Calculated properties

compound; space group; functional; result
alpha-cesium perrhenate; I4_1/amd; the Bethe-Salpeter equation (on r2SCAN's bands); "height of the lowest singlet exciton above the lowest triplet 590.7 meV; binding energy of the lowest singlet exciton by the Bethe-Salpeter equation 3.184 eV; height of the first bright exciton above the lowest singlet 386 meV; separation of the lowest singlet from the first that isn't dark 386 meV"
Hg(NH2)Cl (mercury(II) amidochloride); Pmma; the Bethe-Salpeter equation (on r2SCAN's bands); "height of the lowest singlet exciton above the lowest triplet 116.9 meV; binding energy of the lowest singlet exciton by the Bethe-Salpeter equation 0.483 eV"
Ba3SrNb2O9; P-3m1; the Bethe-Salpeter equation (on r2SCAN's bands); "height of the lowest singlet exciton above the lowest triplet 151.8 meV; binding energy of the lowest singlet exciton by the Bethe-Salpeter equation 0.861 eV; height of the first bright exciton above the lowest singlet 161 meV; separation of the lowest singlet from the first that isn't dark 161 meV"
HgCl2 (mercury dichloride); Pnma; the Bethe-Salpeter equation (on r2SCAN's bands); "height of the lowest singlet exciton above the lowest triplet 342.3 meV; binding energy of the lowest singlet exciton by the Bethe-Salpeter equation 0.685 eV; height of the first bright exciton above the lowest singlet 359 meV"
AgPbCl3; R3c; the Bethe-Salpeter equation (on r2SCAN's bands); "height of the lowest singlet exciton above the lowest triplet 145.0 meV; binding energy of the lowest singlet exciton by the Bethe-Salpeter equation 0.692 eV; height of the first bright exciton above the lowest singlet 218 meV"